First-principles data

## trigonal Cd8S3Se5 (No. 156), neutral missing cadmium atom (V_Cd) (site 5 of 8), 48-atom cell
HSEsol results
remark: doubtful: the moment doesn't fit the electron count, so bands are partly filled on this k-mesh
calculated widest gap near the Fermi level: 1.044 eV
calculated gap between filled and empty levels: 0.000 eV
net spin moment of the cell: 1 μB
largest spin moment on one atom: 0.439 μB

## beta-iron disilicide
optB88-vdW results
calculated widest gap near the Fermi level: 0.642 eV
calculated gap between filled and empty levels: 0.642 eV
measured: band gap = 0.87 eV (β, orthorhombic, 298 K, direct)

## orthorhombic SrSnO3 (Pnma), Sc substituting for Sr, 1 in 8
hybrid DFT (HSE06) results
calculated widest gap near the Fermi level: 3.282 eV
calculated gap between filled and empty levels: 0.000 eV
measured: SrSnO3 (Pnma): optical gap = 3.88 eV (298 K, direct allowed, undoped sample, UV-visible absorption)

## tetragonal tin silicide (Sn3Si11) (No. 119)
HSE12 results
calculated widest gap near the Fermi level: 0.720 eV
calculated gap between filled and empty levels: 0.720 eV